Computed values

Q: What does HSE06 give for oxygen vacancy near the Al2O3/GaN(0001) interface (3.6 Å from the Ga-face GaN (0001) interface (interface 1) into the amorphous Al2O3, bonded to 3 Al) (remark: one site in one model; this method missed its lab check)?
A: The a_iso (27Al, atom with the most spin, q = +1) is 650.2 MHz.

Q: What does HSE06 give for an O vacancy close to the interface between Al2O3 and 4H-SiC(0001) (4.3 Å into amorphous Al2O3 from interface 2 (C face, (000-1), of 4H-SiC), site bonded to 3 Al) (remark: one site in one model; this method missed its lab check)?
A: The a_iso (27Al, atom with the most spin, q = +1) is 686.4 MHz.